orthorhombic manganese tungstate in Cmcm, #63, neutral interstitial H, 36-atom simulation cell / HSE06 hybrid DFT (remark: not the ground state) / computed largest spacing between adjacent energy levels near the Fermi level 2.286 eV / computed energy gap between occupied and unoccupied states 2.286 eV / net spin magnetization integrated over the cell 29 μ_B / largest atomic spin magnetic moment 4.414 μ_B
rhombohedral Sr2SnI6 in R-3m, #166, In dopant on a Sn site, 1-in-4 replacement / r2SCAN+D3(BJ) (remark: doubtful: the moment doesn't fit the electron count, so bands are partly filled on this k-mesh) / computed largest spacing between adjacent energy levels near the Fermi level 0.987 eV / computed energy gap between occupied and unoccupied states 0.000 eV
triclinic TiAgF6 in P-1, #2, neutral interstitial Cu, 32-atom simulation cell / HSE06 hybrid DFT (remark: doubtful) / computed largest spacing between adjacent energy levels near the Fermi level 2.001 eV / net spin magnetization integrated over the cell 1 μ_B
cinnabar (mercury sulfide) in P3221, #154 / EV93 / computed largest spacing between adjacent energy levels near the Fermi level 1.796 eV / computed energy gap between occupied and unoccupied states 1.796 eV; vs observed: band gap 2.1 eV (red HgS)
trigonal Zn3Se2Te in P3m1, #156, neutral Te self-interstitial, 48-atom simulation cell / HSE06 hybrid DFT / computed largest spacing between adjacent energy levels near the Fermi level 1.010 eV / computed energy gap between occupied and unoccupied states 1.010 eV
orthorhombic K2AuSb in Cmcm, #63, Se dopant on a Sb site, 1-in-8 replacement / GGA-PBEsol / computed largest spacing between adjacent energy levels near the Fermi level 0.759 eV / computed energy gap between occupied and unoccupied states 0.000 eV
monoclinic In4Ga2P3As3 in Pm, #6, Zn dopant on a Ga site (next to 1 As and 3 P), 1-in-4 replacement / GGA-PBEsol / computed largest spacing between adjacent energy levels near the Fermi level 0.203 eV / computed energy gap between occupied and unoccupied states 0.000 eV
rhombohedral MgLa2GeO6 in R-3, #148, Re dopant on a Ge site, 1-in-4 replacement / B3LYP / computed largest spacing between adjacent energy levels near the Fermi level 3.167 eV / computed energy gap between occupied and unoccupied states 3.167 eV / net spin magnetization integrated over the cell 3 μ_B
cubic Sr2OsH6 in Fm-3m, #225, neutral Sr vacancy, 72-atom simulation cell / r2SCAN meta-GGA / computed largest spacing between adjacent energy levels near the Fermi level 2.499 eV / computed energy gap between occupied and unoccupied states 0.000 eV
chalcopyrite silver gallium sulfide in I-42d, #122, Bi dopant on a Ga site, 1-in-8 replacement / HSE06 hybrid DFT / computed largest spacing between adjacent energy levels near the Fermi level 2.047 eV / computed energy gap between occupied and unoccupied states 2.047 eV; vs observed: undoped AgGaS2 (I-42d): band gap 2.73 eV (direct)
monoclinic PdSnS4 in C2/m, #12 / r2SCAN+D3(BJ) / computed largest spacing between adjacent energy levels near the Fermi level 0.681 eV / computed energy gap between occupied and unoccupied states 0.681 eV
triclinic LiFeO3 in P1, #1, neutral Li vacancy (site 2 of 2), 30-atom simulation cell / HISS (remark: not the ground state; doubtful) / computed largest spacing between adjacent energy levels near the Fermi level 1.697 eV
Cs2CaCd2Te4 in C2/m, neutral Cd interstitial, 36-atom cell / r2SCAN+D3(BJ)-ATM / computed largest spacing between adjacent energy levels near the Fermi level 1.263 eV / computed energy gap between occupied and unoccupied states 1.263 eV
corundum-type indium oxide, vanadium dopant on an In site, 1-in-16 replacement / DSH (remark: doubtful) / computed largest spacing between adjacent energy levels near the Fermi level 3.011 eV / computed energy gap between occupied and unoccupied states 3.011 eV; vs observed: undoped In2O3 (corundum (α), R-3c): optical gap 3.7 eV
orthorhombic mercuric oxide, Bi dopant on a Hg site, x_Bi = 6.25% / DFT-LDA / computed largest spacing between adjacent energy levels near the Fermi level 0.508 eV / computed energy gap between occupied and unoccupied states 0.000 eV; vs observed: undoped HgO (Pnma): band gap 2.2 eV
Bi3InS6 in Cm, Zn substituting for Bi (site 3 of 3), 1 in 9 / DD-RSH-CAM (remark: doubtful: the k-mesh, or the interpolation on it, may be too coarse) / computed largest spacing between adjacent energy levels near the Fermi level 1.257 eV / net spin magnetization integrated over the cell 0.500 μ_B